First-principles data

Crystal & Space group & Case & Functional & Remark & Computed band gap [eV] \\
\hline
Sr4SbBr5 & C2/m, no. 12 & (010) surface, 9.2 Å film & HSE06 hybrid DFT & - & 1.69 \\
PtNiAl3 & P3m1, no. 156 & (11-20) surface, 8.2 Å film & DFT (PBEsol) & - & 0.00 \\
TaNi4Al5 & P4/mmm, no. 123 & - & HSE12s & - & 0.00 \\
Rb2TiCl4Br2 & I4/mmm, no. 139 & (100) surface, 10.7 Å film & HSE06 hybrid DFT & - & 3.18 \\
La3GeS2 & Immm & (001) surface, 6.3 Å film & HSE06 hybrid DFT & - & 0.00 \\
Au4Ag3Cd2 & C2/m, no. 12 & - & LDA (VWN) & - & 0.00 \\
Nb2Cu & - & (001)-oriented slab, about 9 Å thick, with Cr for the outermost Nb & HISS & - & 0.00 \\
Ta6W5Co & Immm, no. 71 & - & HSE12 & - & 0.00 \\
RbLi2AcBi2 & P-3m1, no. 164 & (11-20) surface, 9.8 Å film & BEEF-vdW & - & 0.53 \\
TiTa4Nb5 & P4/mmm & (101) surface, 9.6 Å film & HSEsol+SOC & - & 0.00 \\
Mg2Zn3STe4 & R3m, no. 160 & - & HSE06 hybrid DFT & - & 2.12 \\
HgZn4S4Se & Imm2 & (100) surface, 5.8 Å film & HSE06 hybrid DFT & - & 2.61 \\
Sc3CoCu2 & P4/mmm & (110) surface, 8.9 Å film & HSE06 hybrid DFT & - & 0.00 \\
K2HOBr & P21/m, no. 11 & (100) surface, 6.3 Å film & PBE0@PBE & - & 5.54 \\
Y3Bi2S & P-3m1 & - & r2SCAN-L & - & 0.00 \\
In2AlPAs2 & I-4m2, no. 119 & (100) surface, 4.2 Å film & DFT (PBEsol) & - & 1.61 \\
SrLa2Ag & P4mm, no. 99 & (110) surface, 10.6 Å film & HSE03 & - & 0.00 \\
Ti2Pt3S5Se5 & Cm, no. 8 & - & rVV10 & doubtful: the gap is so narrow that the bands may be crossed or inverted & 0.09 \\
V6Mo & - & (100)-oriented slab, about 9 Å thick ({332} on the underlying cubic axes), with Nb for the outermost V & r2SCAN meta-GGA & - & 0.00 \\
Mg2Sc3Ni2 & - & (110)-oriented slab, about 11 Å thick (on the ordered crystal's own axes), with Li for the outermost Mg & HSE06 hybrid DFT & - & 0.00 \\
CdSn5Se6 & C2/m, no. 12 & (010) surface, 6.3 Å film & HSE06 hybrid DFT & - & 0.00 \\
RuPdP & F-43m, no. 216 & (110) surface, 3.9 Å film & HSE06 hybrid DFT & - & 0.00 \\
NaLiZnTe2 & P3m1, no. 156 & (11-20) surface, 6.6 Å film & HSE06 hybrid DFT & - & 2.70 \\
Nb5Ir4Pd & P4/mmm, no. 123 & - & HSE06 hybrid DFT & - & 0.00 \\